Calculated properties

SrCaAlTaO6 (F-43m) was studied in HISS+SOC (remark: doubtful: it includes the strain energy of another functional's geometry), where its Sr2AlTaO6–Ca2AlTaO6 mixing energy (Fm-3m endmembers as reference) equals 2.960 meV atom⁻¹.